crystal & space group & method & average DOS within approximately ±0.2 eV of the Fermi level [states/eV per atom] \\
\hline
Cd$_{2}$Zr$_{2}$Zn intermetallic & No. 139 & DFT (LDA) & 0.653 \\